Calculated properties

| formula | space group | method | density of states within about 0.2 eV of the Fermi level [states/eV per atom] | mean Fermi velocity [10⁵ m/s] | spin polarisation near the Fermi level [%] | largest spin moment on one atom [μB] |
|---|---|---|---|---|---|---|
| TiAgAu | I4mm | WC | 0.589 | 2.404 | 36.02 | 0.349 |